DFT results

Mg₂Zn₃CdSe₄Te₂ (space group No. 1); DD-RSH-CAM+SOC; theoretical band gap 2.50 eV
MgCdZnS₃ (space group No. 160); GW (G0W0 from r²SCAN); theoretical band gap 3.18 eV
SrAgO2 (space group P4/mmm); HISS; theoretical band gap 0.00 eV
BAl₃P₃Sb (space group No. 25); SG4; theoretical band gap 0.00 eV
Zn₂ScAl₃O₈ (space group No. 166); PBEsol+U; theoretical band gap 4.17 eV
ZnTeO₄ (space group No. 13), at a pressure of 8 GPa; HSE; theoretical band gap 3.09 eV
CsK₂ScP₂O₈ (space group No. 164); HSEsol; theoretical band gap 6.24 eV
HgTl2PbCl4 (space group C2/m), -3% biaxial strain in the (100) plane; HSE; theoretical band gap 2.36 eV
BaSrNi₂Si₂ (space group No. 99), constrained to the BaCaNi₂Si₂ lattice; vdW-DF3-opt2; theoretical band gap 0.00 eV
GaAlAsSb (space group No. 160), (0001) in-plane biaxial strain of -1%; N12-SX; theoretical band gap 0.28 eV
CaCdRuZn₃ (space group No. 160); vdW-DF-cx; theoretical band gap 0.00 eV
Zn₂LaSi₂ (space group No. 123), constrained to the Mg₂LaSi₂ lattice; LAK; theoretical band gap 0.00 eV
NiCo₃ (space group No. 221); GGA-PBEsol; theoretical band gap 0.00 eV
La₂PtZn (space group No. 38); LDA (VWN); theoretical band gap 0.00 eV
ordered Cs₀.₅Rb₁.₅Te (space group No. 115); PBEsol+D3(BJ); theoretical band gap 1.87 eV
diniobium pentoxide (Nb₂O₅) (space group No. 12), +0.8% [100] uniaxial strain; DD-r²SCANH; theoretical band gap 5.10 eV; vs observed: unstrained Nb2O5 (amorphous): band gap 3.4 eV
Nb7Cu (space group P4/mmm); HSE; theoretical band gap 0.00 eV
SrGaB₂S₃O₃ (space group No. 1); HSE; theoretical band gap 0.00 eV
In₅N₃P₂ (space group No. 166); LDA; theoretical band gap 0.00 eV
WGa₂ (space group No. 63), constrained to the WAl₂ lattice; HSE; theoretical band gap 0.00 eV
ZnCd₄SSe₄ (space group No. 44), applied [100]–[010] shear of +4.5%; HSE; theoretical band gap 1.58 eV
Sr6SeSTe4 (space group C2/m); r²SCAN+SOC; theoretical band gap 1.88 eV
MgCd₂SeTe₂ (space group No. 8), at a pressure of 4 GPa; r²SCAN-L; theoretical band gap 1.65 eV
BaAg₂Te₂ (space group No. 164); HSE; theoretical band gap 1.76 eV
LaPtI (space group No. 164), (0001) in-plane biaxial strain of +0.75%; r²SCAN+D3(BJ); theoretical band gap 1.20 eV
CsRhS₂ (space group No. 166); r²SCANh; theoretical band gap 1.96 eV
Zr2Co2FeNi (space group C2/m), on the lattice of Zr2Co2NiPd; MGGAC; theoretical band gap 0.00 eV
Sr₂OI₂ (space group No. 72), (100) plane strained biaxially by +2%, remaining dimensions unchanged; HSEsol+SOC; theoretical band gap 3.93 eV
Al₄As₃Bi (space group No. 38); vdW-DF-cx; theoretical band gap 0.24 eV
Al3BP3As (space group Pmm2), +1.5% biaxial strain in the (001) plane, other dimensions held; DD-RSH-CAM; theoretical band gap 1.64 eV
MgCd3Te4 (space group Pmm2); AM05; theoretical band gap 1.15 eV
ordered Sr₀.₂₅Ca₀.₇₅S (space group No. 123), -0.75% [110] uniaxial strain; DD-r²SCANH; theoretical band gap 4.17 eV